{"compound": "TaWSe4", "space_group": "P-6m2", "method": "hybrid DFT (HSE06)", "calculated electronic band gap [eV]": 0.0}
{"compound": "Cr2Ni9Rh", "space_group": "P4/mmm", "method": "DFT (r2SCAN)", "Re εr at 633 nm wavelength": -9.5, "imaginary dielectric function ε2(633 nm)": 25}